Calculated properties

With rev-vdW-DF2, we obtain for the band of the O-H stretch of hydrogen-bonded OH bonded to Ga and In (the lower in wavenumber of 2 such; one mode per cell) at the reacting site before the step O-SiH2(NEt2)* + H2O → O-SiH2(OH)* + HNEt2 (earlier: SiH2(NEt2)2 binds at O-H and loses NEt2 as HNEt2) on a-InGaZnO4 with 6.9 surface OH sites per nm² (1.2 nm² cell) (remark: not checked against measurements; one small patch, and a learned potential made the glass) an IR band intensity per simulation cell (electric field along the surface normal) of 240 km/mol.
With DD-r²SCAN, we obtain for the nitrogen-zirconium pair (N_{O}–Zr_{Ga}) in beta-gallium(III) oxide (in its lowest form at each charge) (remark: the pair may not be bound; not checked against measurements) a lowest of the three principal elastic dipole components, charge +2, Fermi level pinned to the VBM (positive = lattice dilation) of 0.7 eV, a P_2 (principal elastic dipole components ordered P_1 ≤ P_2 ≤ P_3, positive = expansive), q = +2, E_F = E_VBM of 17.0 eV and a highest elastic dipole principal value for the defect with charge +2, Fermi level at the top of the valence band (expansion positive) of 19.4 eV.
With PBEsol at r²SCAN's lattice, we obtain for P on N's site next to a vacancy of Ga in wurtzite GaN (P63mc) (charge -3, Cs symmetry, local vibrational mode: the 3rd highest of 3, in a phonon gap) (remark: its lab check passed, but had no case like this) a ν_harm of 382 cm-1.
Calculations on the surface reaction CoH(PF3)4(ads) → Co(PF3)4(ads) + H(ads) on Co/Si-terminated CoSi(100) initially covered with 3.8 I adatoms per nm² (1.56 nm² cell) with RPBE//rev-vdW-DF2 (remark: the search may have missed a lower arrangement of the layer; the reactant is unbound in this method, so this means little) yield a reaction barrier measured from the adsorbed reactant of 1.39 eV.
Calculations on an In atom (bonded to 7 O; 2.60 Å from the defect) at interstitial H (charge -1; as a hydroxyl; nearest metals Zn at 2.2 Å, In at 2.4 Å, In at 2.6 Å, In at 2.8 Å and Ga at 3.3 Å) in amorphous In-Ga-Zn oxide (In:Ga:Zn = 2:3:1) with HSE06 on r²SCAN geometries (remark: such values missed their lab check, which had only other elements; a learned potential made the glass; metals trap two of the electrons, and in HSE06 such forms are almost never as stable as charge +1) yield a ¹¹⁵In quadrupolar coupling constant C_Q of 202 MHz.
Calculations on an O atom (of a hydroxyl; neighbours Ga at 2.00 Å (which has 5 O), Zn at 2.04 Å (4 O), In at 2.35 Å (6 O); H at 0.974 Å; 0.97 Å from the defect) at interstitial H (charge +1; as a hydroxyl; nearest metals Ga at 2.4 Å, In at 2.5 Å, Zn at 2.6 Å, Zn at 2.7 Å and In at 3.2 Å) in amorphous In-Ga-Zn oxide (In:Ga:Zn = 2:1:3) (1 eV broadening, energy scale calibrated to ZnO's measured peak) with r²SCAN with a full core hole (remark: such values missed their lab check; a learned potential made the glass; includes a lasting rearrangement of the glass) yield an O K-edge XANES onset energy at σ = 0.25 Mb of 533.59 eV, a centroid energy of the O K-edge absorption spectrum between 528 and 548 eV of 539.64 eV, an O K-edge XAS peak position (1st of 3 peaks) of 535.7 eV, a photon energy of O K-edge absorption peak 2 of 3 of 539.1 eV and an O K-edge photoabsorption peak location (no. 3 of 3) of 541.0 eV.
With r²SCAN+rVV10, we obtain for a rearranged form of amorphous SiO2 with free OH, after adsorbing 2.8 HCl per nm² (1.45 nm² cell) (remark: a rebuilt layer, which a real surface needn't reach; one patch of a glass that a learned potential made) a Q_Bader (mean) of added H bound to 1 O of 0.64 e and a mean H-O bond length for added H bonded to 1 O of 0.972 Å.
Calculations on CH2CCH adsorbed on the Al-terminated Ni2Al3(10-11) surface with RPBE//rev-vdW-DF2 (remark: the same calculation in rev-vdW-DF2 missed its lab check) yield a ΔE_form (ref. CH4(g) and H2(g)) of 3.41 eV.
Calculations on gaseous SiHClBrI (name: bromochloroiodosilane) with binary-encounter-Bethe (BEB) theory on G0W0 levels//ωB97X-D3(BJ) (remark: not checked against measurements) yield an electron-impact ionization rate constant (Maxwellian EEDF, T_e = 2 eV) of 4.9e-16 m³/s, an electron-impact ionization rate constant (Maxwellian EEDF, T_e = 3 eV) of 4.2e-15 m³/s, an electron-impact ionization rate constant (Maxwellian EEDF, T_e = 5 eV) of 2.7e-14 m³/s and an electron-impact ionization rate constant (Maxwellian EEDF, T_e = 10 eV) of 1.3e-13 m³/s.
Calculations on a C atom (in C7H12NOZr; bonded to 3 H and N; one of 2 alike) of the adsorbed product of the step O-Zr(C5H5)(NMe2)2* + H2O → O-Zr(C5H5)(NMe2)(OH)* + HNMe2 (earlier: ZrCp(NMe2)3 binds at O-H and loses NMe2 as HNMe2) on (-111)-oriented monoclinic HfO2 after surface hydroxylation (2.3 × 10¹⁴ terminal and 2.3 × 10¹⁴ bridging OH groups/cm²) (coverage 0.76 per nm²) with r²SCAN+rVV10 (remark: the product may have lower forms) yield a minimum C–H bond length of 1.09 Å, a max. C-H bond distance of 1.10 Å, a bonded C–N distance of 1.47 Å and a height relative to the topmost heavy atom of the surface before adsorption of 1.4 Å.
With HSE, we obtain for O interstitial in amorphous In-Zn-O (In:Zn = 1:3) (mean over sites, Fermi level at the conduction band minimum, against ½O2) (remark: a learned potential made the glass; not checked against measurements, and a related check on crystals missed) a charged-state formation energy (q = -2) of -0.30 eV.
Calculations on In2 cluster adsorbed on the bare (100) surface of distorted cubic TaN (lowest form found, unreacted with the surface) with GGA-PBEsol (remark: the same calculation in r2SCAN+rVV10 missed its lab check; a soft, vacancy-free slab, unlike the real crystal) yield a cluster binding energy per atom vs. separated adatoms on the surface (positive = bound) of 0.22 eV, a single-atom removal energy, referenced to an isolated adatom on the surface of 0.45 eV and an E_bind per atom, free-atom reference (positive = stable) of 2.66 eV.
With HSE06 ΔSCF on r²SCAN+rVV10 geometries, we obtain for a C atom (bonded to H, 2 C and Hf; C-C 1.41 to 1.42 Å, C-Hf 2.53 Å; one of 5 alike) of intact adsorbed HfCp2Cl2 on (-111)-oriented monoclinic ZrO2 after surface hydroxylation (4.5 × 10¹⁴ OH/cm² in bridging sites) (coverage 0.75 per nm²) (remark: its lab check passed, but had no case like this; partly dissociated, with a bond stretched by over 18%; at best metastable, as a reacted form is lower; a bond of the surface opens) a binding energy E_b of the carbon 1s level with respect to the vacuum level of the surface without adsorbates (calibrated to one measured line) of 289.30 eV.
With GGA-PBEsol, we obtain for the band of the antisymmetric N-H stretch of weakly hydrogen-bonded NH2 bonded to Si (one mode per cell) at the reacting site after the step N-H* + N-Hf(NH2)3* → (N)2Hf(NH2)2* + NH3 (earlier: HfCl4 binds at N-H and loses Cl as HCl, then NH3 replaces the grafted group's Cl with NH2, releasing HCl (three times)) on β-Si3N4(0001) with 6.0 NH2 and 6.0 NH per nm² (1.5 nm² cell) (remark: not checked against measurements; the product may have lower forms) an IR band intensity per simulation cell (electric field along the surface normal) of 6.4 km/mol.
Calculations on N2O* → N2* + O* on Ir(111) precovered with 2.9 PF3/nm² (1.03 nm² cell) with r²SCAN+rVV10//rev-vdW-DF2 (remark: not checked against measurements) yield a reaction energy with each species adsorbed separately of -2.33 eV.
Calculations on H substituting for one Ni atom 4.0 Å beneath the (111) surface of ferromagnetic Ni (H sits at the side of the vacancy, whose formation is included) with BEEF-vdW on rescaled rev-vdW-DF2 geometries (remark: the same calculation in rev-vdW-DF2 missed its lab check on pure metals) yield an E_sub(H_Ni), references ½ H2 gas and FM solid Ni of 1.53 eV.
With r²SCAN, we obtain for a Ga atom (bonded to 4 O; 2.76 Å from the defect) at an O vacancy (charge +2; the missing O was bonded to 2 Ga and 1 Zn; nearest metals Ga at 2.1 Å, Ga at 2.4 Å, Ga at 2.8 Å, Ga at 3.0 Å and Zn at 3.2 Å) in amorphous In-Ga-Zn-O (In:Ga:Zn = 1:4:1) (remark: not checked against measurements; a learned potential made the glass; without the cell's charged background, about 0.2 eV higher per unit of positive charge; with the core hole its sign may differ) a Ga 1s XPS binding energy shift (initial-state approximation) referenced to the mean of all Ga sites in the defect-free film of 0.28 eV and a Ga 1s binding energy shift without final-state effects, relative to the same atom in the absence of the defect of 0.23 eV.
With ωB97M-V//ωB97X-D3(BJ), we obtain for the gas-phase dissociative ionization e⁻ + LaH(tBu)2 → La(tBu)2 + H⁺ + 2 e⁻ (remark: not checked against measurements) a thermochemical onset at 0 K of 16.49 eV.
With PBEsol ΔSCF on HSE06 geometries, we obtain for a C atom (bonded to 1 H at 1.11 Å and 3 Si at 1.94 to 1.98 Å; bonded to the added H; 3.8 Å into the 4H-SiC from the interface) at interstitial H (charge +1; 4.8 Å into the 4H-SiC from the interface) in a stack of (11-20) 4H-SiC with a nitrided SiO2 dielectric (remark: atoms' shifts narrowly missed their lab check; one small model of the interface) a C 1s binding energy shift with respect to the same atom without the defect of 1.53 eV, an initial-state C 1s binding energy shift relative to the same atom in the defect-free structure of 1.55 eV and a core-hole screening contribution to the C 1s shift with respect to the same atom in the absence of the defect of -0.02 eV.
With r²SCAN+rVV10, we obtain for anion-doped polar o-HfO2 with 3.12% of the anion sites occupied by C and 3.12% of the O sites vacant as charge compensation (stress-free, Hf32C2O60 cell, single domain, axis 1 the long one and 3 along the polarization as counted from fluorite) (remark: not checked against measurements) an elastic constant C11 of 404 GPa, an elastic constant C22 of 400 GPa, an elastic constant C33 of 398 GPa, an elastic constant C23 of 134 GPa, an elastic constant C13 of 123 GPa and an elastic constant C12 of 160 GPa.
Calculations on the reaction O-H* + O-SiH(NMe2)2* → (O)2SiH(NMe2)* + HNMe2 (later ligand exchange; following O-H* + SiH(NMe2)3 → O-SiH(NMe2)2* + HNMe2; the grafted Si is bonded to one O of the surface) on OH-terminated α-Al2O3(0001) with a bridging-OH coverage of 15.3 per nm² (1.37 nm² cell) with RPBE//r²SCAN+rVV10 (remark: not checked against measurements; other bonds change too) yield an energy change of reaction, final state = separated products of -0.29 eV.
Calculations on polar orthorhombic (Pca21) HfO2 with In on 6.25% of the cation sites and compensating vacancies on 1.56% of the O sites ((111) film at 0% biaxial strain, one quasi-random Hf30In2O63 cell, uniform polarization reversal with oxygen crossing the cation planes, through Pbcm) with HSE06 on r²SCAN+rVV10 geometries yield a computed bandgap (at the transition state) of 4.97 eV.
With RPBE//rev-vdW-DF2, we obtain for H2 coadsorbed with acac on Ru(10-15) (acac preadsorbed at 2.4 nm⁻²) (1.69 nm² cell, acac: acetylacetonate) (remark: the same calculation in rev-vdW-DF2 missed its lab check on clean surfaces; it may split as it lands) an adsorption energy, with more negative values meaning stronger binding of -0.09 eV.
With r²SCAN, we obtain for Mg+Sn co-substituted GaN in the zinc blende structure (cation site fractions: Mg 8.33%, Sn 8.33%) (stress-free, one quasi-random Ga40Mg4Sn4N48 cell) (remark: not checked against measurements) a unit-cell dimension a of 4.551 Å.